Task: estimate the DFT (r2SCAN) result for the neutral Ca vacancy (VCa) in monoclinic Ca<sub>13</sub>Al<sub>14</sub> (C2/m) (under Ca-rich growth conditions, 2a site at x = 0, y = 0, z = 0).
Answer: formation enthalpy 1.1 eV

Task: estimate the DFT (r2SCAN) result for a neutral Ru vacancy in 4H-BaRuO3 (P63/mmc) (Ru-rich).
Answer: formation enthalpy 1.3 eV

Task: estimate the r2SCAN+rVV10 result for the neutral Bi vacancy (VBi) in rhombohedral BiSbTe<sub>3</sub> (R3m) (μ_Bi at the Bi-rich limit).
Answer: formation enthalpy 1.7 eV

Q: What does DFT (r2SCAN) give for the neutral Cu vacancy (VCu) in tetragonal Cu<sub>2</sub>FeGeS<sub>4</sub> (I-42m) (μ_Cu at the Cu-rich limit)?
A: The formation enthalpy is 0.7 eV.

Q: What does DFT (r2SCAN) give for the neutral O vacancy (VO) in antiferrodistortive SrTiO<sub>3</sub> (under O-rich growth conditions, 4a site at x = 0, y = 0, z = 0.25)?
A: The formation enthalpy is 5.0 eV.

Task: estimate the DFT (r2SCAN) result for the neutral Sn vacancy (VSn) in NaCl-type SnAs (μ_Sn at the Sn-rich limit).
Answer: formation enthalpy 1.0 eV

Task: estimate the DFT (r2SCAN) result for the neutral Rh vacancy (VRh) in trigonal RhSn<sub>4</sub> (P3<sub>1</sub>21) (μ_Rh at the Rh-rich limit).
Answer: formation enthalpy 2.6 eV

Q: What does r2SCAN+rVV10 give for the neutral W vacancy (VW) in 3R-WSe<sub>2</sub> (μ_W at the W-rich limit)?
A: The formation enthalpy is 5.4 eV.

Q: What does DFT (r2SCAN) give for the neutral Zn vacancy (VZn) in Sr<sub>2</sub>ZnGe<sub>2</sub>O<sub>7</sub> melilite (μ_Zn at the Zn-rich limit)?
A: The formation enthalpy is 6.8 eV.

Task: estimate the DFT (r2SCAN) result for the neutral Lu vacancy (VLu) in fergusonite LuNbO<sub>4</sub> (μ_Lu at the Lu-rich limit).
Answer: formation enthalpy 14.9 eV

Task: estimate the DFT (r2SCAN) result for the neutral Sr vacancy (VSr) in triclinic Sr<sub>4</sub>Hf<sub>3</sub>ZrO<sub>12</sub> (P-1) (Sr-rich chemical potentials, position 2i, (x, y, z) = (0.49, 0.97, 0.25)).
Answer: formation enthalpy 9.8 eV

Task: estimate the DFT (r2SCAN) result for the neutral Al vacancy (VAl) in cubic Sr<sub>8</sub>Al<sub>7</sub> (P2<sub>1</sub>3) (12b site (0.0, 0.33, 0.06), under Al-rich conditions).
Answer: formation enthalpy 1.1 eV

Task: estimate the DFT (r2SCAN) result for the neutral Ga vacancy (VGa) in tetragonal Ta<sub>5</sub>Ga<sub>3</sub> (I4/mcm) (under Ga-rich growth conditions, 4a site at x = 0, y = 0, z = 0.25).
Answer: formation enthalpy 3.0 eV

Task: estimate the r2SCAN+rVV10 result for the neutral Pb vacancy (VPb) in monoclinic Pb<sub>4</sub>(CO<sub>3</sub>)Cl<sub>6</sub>·H<sub>2</sub>O (P2<sub>1</sub>/m) (2e site (0.25, 0.25, 0.99), under Pb-rich conditions).
Answer: formation enthalpy 5.1 eV

Task: estimate the DFT (r2SCAN) result for the neutral Cd vacancy (VCd) in tetragonal Mg<sub>30</sub>CdZnO<sub>32</sub> (P4/mmm) (μ_Cd at the Cd-rich limit).
Answer: formation enthalpy 3.2 eV

Q: What does r2SCAN+rVV10 give for the neutral Ag vacancy (VAg) in orthorhombic Ag<sub>2</sub>SnTeS<sub>2</sub> (Imm2) (μ_Ag at the Ag-rich limit)?
A: The formation enthalpy is 0.6 eV.

Task: estimate the DFT (r2SCAN) result for the neutral O vacancy (VO) in rhombohedral GaAlO<sub>3</sub> (R32) (9e site (0.71, 0, 0.5), under O-rich conditions).
Answer: formation enthalpy 5.5 eV

Task: estimate the DFT (r2SCAN) result for the neutral Ge vacancy (VGe) in chalcopyrite ZnGeAs<sub>2</sub> (μ_Ge at the Ge-rich limit) (remark: ends as As on Ge's site beside a vacancy of As).
Answer: formation enthalpy 2.0 eV

Task: estimate the DFT (r2SCAN) result for a neutral O vacancy in Ba3In2O6 (I4/mmm) (site 8g at 0 0.5 0.08, O-rich).
Answer: formation enthalpy 3.8 eV

Q: What does DFT (r2SCAN) give for the neutral Bi vacancy (VBi) in orthorhombic Bi<sub>2</sub>O<sub>2</sub>S (Pnnm) (μ_Bi at the Bi-rich limit)?
A: The formation enthalpy is 4.5 eV.

Q: What does DFT (r2SCAN) give for the neutral Te vacancy (VTe) in aluminate sodalite Ca<sub>4</sub>Al<sub>6</sub>O<sub>12</sub>Te (μ_Te at the Te-rich limit)?
A: The formation enthalpy is 4.5 eV.

Q: What does DFT (r2SCAN) give for the neutral Ti vacancy (Vac<sub>Ti</sub>) in monoclinic Ti<sub>4</sub>VPd (C2/m) (Ti-rich chemical potentials, position 4i, (x, y, z) = (0.34, 0, 0.67)) (remark: ends as V on Ti's site beside a vacancy of V)?
A: The formation enthalpy is 2.0 eV.

Q: What does DFT (r2SCAN) give for a neutral Rh vacancy in CaRhO3 (Cmcm) (Rh-rich)?
A: The formation enthalpy is 4.6 eV.

Task: estimate the r2SCAN+U result for the neutral O vacancy (VO) in tetragonal ErCrO<sub>4</sub> (I4<sub>1</sub>22) (μ_O at the O-rich limit).
Answer: formation enthalpy 4.0 eV

Q: What does DFT (r2SCAN) give for the neutral Sn vacancy (VSn) in hexagonal Y<sub>3</sub>RuAl<sub>3</sub>Sn<sub>2</sub> (P-62m) (μ_Sn at the Sn-rich limit)?
A: The formation enthalpy is 2.5 eV.

Q: What does DFT (r2SCAN) give for the neutral Bi vacancy (VBi) in tetragonal BiCuOTe (P4/nmm) (μ_Bi at the Bi-rich limit)?
A: The formation enthalpy is -0.2 eV.

Task: estimate the DFT (r2SCAN) result for the neutral W vacancy (VW) in monoclinic CuWO<sub>3</sub>F<sub>2</sub> (P2<sub>1</sub>/m) (μ_W at the W-rich limit).
Answer: formation enthalpy 13.9 eV

Task: estimate the DFT (r2SCAN) result for a neutral Fe vacancy in Fe7Co (Immm) (site 4j at 0.5 0 0.13, Fe-rich).
Answer: formation enthalpy 2.0 eV

Task: estimate the r2SCAN+rVV10 result for the neutral In vacancy (VIn) in rhombohedral In<sub>3</sub>Te<sub>4</sub> (R-3m) (under In-rich growth conditions, 3a site at x = 0, y = 0, z = 0).
Answer: formation enthalpy 1.0 eV

Task: estimate the DFT (r2SCAN) result for the neutral B vacancy (VB) in monoclinic Ba<sub>2</sub>Sc<sub>2</sub>(B<sub>2</sub>O<sub>5</sub>)(BO<sub>3</sub>)<sub>2</sub> (C2/c) (Wyckoff site 8f, x = 0.05, y = 0.33, z = 0.91, B-rich chemical potential).
Answer: formation enthalpy 8.1 eV

Q: What does DFT (r2SCAN) give for the neutral O vacancy (VO) in orthorhombic Al<sub>4</sub>CO<sub>4</sub> (Cmc2<sub>1</sub>) (under O-rich growth conditions, 4a site at x = 0, y = 0.44, z = 0.7)?
A: The formation enthalpy is 6.7 eV.

Task: estimate the DFT (r2SCAN) result for the neutral Cd vacancy (VCd) in monoclinic Ag<sub>4</sub>CdGe<sub>2</sub>S<sub>7</sub> (Cc) (μ_Cd at the Cd-rich limit).
Answer: formation enthalpy 2.9 eV